Simulation summary

monoclinic InGa5N6 in Cm / PBEsol / average electron effective mass 0.14 m_e
Ga2Al2PAs3 in P-4m2, +1% biaxial strain in the (001) plane, other dimensions held / r²SCAN / hole effective mass mh* harmonically averaged over directions 0.215 m_e / E_strain 2.568 meV per atom / average in-plane stress (tensile positive) 1.757 GPa
TaVS5 in I4mm / optB88-vdW / density of states N(E) averaged over approximately EF ± 0.2 eV 0.615 states/eV per atom
hexagonal CuO (cupric oxide) in P6_3/mmc / TPSS (remark: doubtful) / density of states N(E) averaged over approximately EF ± 0.4 eV 0.924 states/eV per atom
monoclinic Ti2P3I3 in Pm, on the lattice of Hf2P3I3 / RPBE (remark: doubtful) / density of states N(E) averaged over approximately EF ± 0.2 eV 0.332 states/eV per atom
rhombohedral Ga4Br7 in R-3m, -0.75% biaxial strain in the (0001) plane / HSE06@PBE / theoretical band gap 2.91 eV
Ba4HfZr3O12 in Im-3m, +1% biaxial strain in the (001) plane / LDA / mass per unit volume 6.820 g/cc / mean nearest-neighbour distance 2.250 Å / shortest O–neighbor distance in the first coordination shell 2.055 Å / maximum first-shell bond length around oxygen 2.109 Å / (001) out-of-plane strain -0.484 %
hexagonal LiCo2 in P6_3/mmc, spins ferromagnetic / PBEsol / heat of formation 0.20 eV atom⁻¹